Calculated properties

1. TiSi in Pnma, (011) surface, outer planes as cut: Ti2/Ti2/Si2/Si2 at depths of 0.0/0.7/1.5/2.1 Å, axes: 6.5 × 3.6 × 5.0 Å: optB88-vdW//rev-vdW-DF2 (remark: not checked against measurements) WF 3.9 eV
2. clean TiN(100), reaction Ru(EtCp)(dmpd) → Ru(dmpd)* + EtCp* (Ru(EtCp)(dmpd) = (2,4-dimethylpentadienyl)(ethylcyclopentadienyl)ruthenium) at a full inhibitor layer of pyridine (bound by pyridine → C5H4N* + ½ H2; 4.5 per nm²), less one molecule per cell,, 1.78 nm² surface unit cell, gas-phase pressure of 10 Pa: transition-state theory on optB88-vdW//r²SCAN+rVV10 (remark: not checked against measurements; from a constrained structure, not a true saddle; with estimated vibrations) lg of the reactive collision probability at the surface at 250 °C -57.0
3. Gd in place of Hf at the 180° domain wall on (010) in polar orthorhombic (Pca21) HfO2, with the tetragonal pattern reversed and the polar layers in register, which is locally Pbca, charge -1, defect at (0, 0, 0) of the non-polar parent's cell, one defect per 53 Å² of wall: r²SCAN+rVV10 (remark: not checked against measurements; uncorrected for its images' field, which can attract the wall) domain-wall binding energy of the defect (positive = bound) 0.052 eV, magnitude of the defect energy difference between the two domains 0.000 eV
4. bare TiN(100) versus amorphous SiO2 with 4.1 OH per nm², initial uptake of tricarbonyl(1,3-cyclohexadiene)ruthenium after the inhibitor butanethiol (100 Pa; a layer with a one-molecule gap in each cell wherever it stays), precursor at 10 Pa: transition-state theory on rev-vdW-DF2//r²SCAN+rVV10 (no better than guessing on published processes) (remark: this method missed its lab check on sticking probabilities; first steps on ideal surfaces, not a film's selectivity; one patch of a glass that a learned potential made; the limits are for a further step that takes 1 s or no time; the slab has a lower form; this approach missed its lab check on selectivity; uptake on SiO2 may be too low; uptake on TiN(100) is rough) lower-bound log₁₀ uptake-rate ratio, TiN(100)/SiO$_{2}$, at 150 °C -29.3, lower-bound log₁₀ uptake-rate ratio, TiN(100)/SiO$_{2}$, at 250 °C -23.9, lower-bound log₁₀ uptake-rate ratio, TiN(100)/SiO$_{2}$, at 350 °C -20.2, upper limit of log10 of the uptake rate on TiN(100) over that on SiO$_{2}$ at 150 °C -19.9, upper limit of log10 of the uptake rate on TiN(100) over that on SiO$_{2}$ at 250 °C -14.5, upper limit of log10 of the uptake rate on TiN(100) over that on SiO$_{2}$ at 350 °C -12.6
5. gaseous GeCl3(OEt), name: trichloro(ethoxy)germane: B2GP-PLYP-D3(BJ)//ωB97X-D3(BJ) (remark: not checked against measurements; the ion is at best metastable) adiabatic ionization energy 10.14 eV
6. a-InGaZnO$_{4}$ model prepared by cooling at 270 K/ps, Ga atom (neighbours O at 1.82, 1.84, 1.86, 2.02 and 2.24 Å; nearest metal Zn at 2.99 Å; 2.67 Å from the defect) at interstitial H (charge +1; as a hydroxyl; nearest metals Zn at 2.6 Å, Ga at 2.7 Å, In at 2.7 Å, Zn at 2.7 Å and Zn at 2.8 Å): LAK ΔSCF on r²SCAN geometries (remark: not checked against measurements; a learned potential made the glass; without the cell's charged background, about 0.2 eV higher per unit of positive charge) Ga 2p XPS binding energy shift vs. the mean over Ga atoms in the defect-free film 0.37 eV
7. CHF$_{3}$ on hydroxylated monoclinic ZrO$_{2}$($\bar{1}$11) with 4.5 bridging OH per nm², intact molecule, surface coverage 0.75 nm^-2: ωB97M-V//r²SCAN+rVV10 (remark: not checked against measurements) E$_{ad}$ (negative values indicate attraction to the surface) -0.63 eV
8. Si substituting for Ru at the coincidence interface of RuAl(110) with Si-terminated 3C-SiC(111), lowest-energy site, one solute atom per 1.64 nm², 13:20 surface unit cell match, twist angle 16.1°, SiC strain 0.8% and -1.3%: r²SCAN (remark: an idealized interface, with no sites tried inside the SiC; the host has moments that may be an artifact) r$_{min}$(Si–Al) measured from the solute 2.52 Å, r$_{min}$(Si–Ru) measured from the solute 2.52 Å, shortest Si–Si interatomic distance involving the solute 2.78 Å, r$_{min}$(Si–C) measured from the solute 3.46 Å, Si solute charge from Bader analysis -0.61 e, Hirshfeld magnetic moment of the Si solute 0.00 Bohr magnetons
9. F at an interstitial site in amorphous Ga-Zn oxide (Ga:Zn = 5:1 at. ratio), site where it relaxes to a fluoride ion in the -1 charge state, F coordinated to Ga (1.96 Å) and Zn (2.04 Å), Fermi level at the CBM, relative to ½F$_{2}$: HSE (remark: a learned potential made the glass; not checked against measurements; one site in one model) energy of formation for charge state -1 -3.68 eV
10. Ruddlesden-Popper Sr4Ti3O10, (001) film at -3% biaxial strain, space group Cmce: DD-PBE0 on r²SCAN+rVV10 geometries (remark: not checked against measurements; the Ruddlesden-Popper cell can't hold tilts that may lower it) computed energy gap 3.8 eV
11. surface step Ir(CH$_{3}$)F$_{5}$* + H* → IrF$_{5}$* + CH$_{4}$* on the Al/Ir-terminated (110) face of IrAl: harmonic transition-state theory on r²SCAN+rVV10//rev-vdW-DF2 (remark: the same calculation in rev-vdW-DF2 missed its lab check on barriers; only an estimate, as no saddle converged) log10 of the forward rate constant in s⁻¹ at 200 °C, per site at unit coverages 1.2, log10 of the forward rate constant in s⁻¹ at 300 °C, per site at unit coverages 3.6, log10 of the forward rate constant in s⁻¹ at 400 °C, per site at unit coverages 5.2, log10(k$_{rev}$/s⁻¹) at 300 °C, per site at unit coverages -5.4
12. Mo (110), bare, reaction SiMe2(C2H4CF3)(NMe2) → SiMe2(C2H4CF3)* + NMe2* (SiMe2(C2H4CF3)(NMe2) = (dimethylamino)dimethyl(3,3,3-trifluoropropyl)silane), 1.12 nm² supercell: RPBE//r²SCAN+rVV10 (remark: not checked against measurements) reaction energy from the separated reactants to the adsorbed products -0.22 eV